Simulation summary

Ge(100)-(2×1) where each dimer bears one SH on one atom and one H on the other, the SH all on the same side of the row, recoil ejection of GeH from the surface, kick along the outward normal to the group GeH as a whole, which has 3 Ge-Ge bonds to the surface and whose Ge lies 2.34 Å below the highest atom, 1.28 nm² cell at 0 K, one trajectory after a recoil of 7.901 eV by r2SCAN molecular dynamics → force pulling the GeH back (at 13.06 fs) 3.22 eV/Å, force pulling the GeH back (at 23.64 fs) 4.00 eV/Å, force pulling the GeH back (at 39.04 fs) 2.56 eV/Å, force pulling the GeH back (at 56.64 fs) 1.05 eV/Å, force pulling the GeH back (at 77.33 fs) 1.05 eV/Å, force pulling the GeH back (at 99.96 fs) 0.88 eV/Å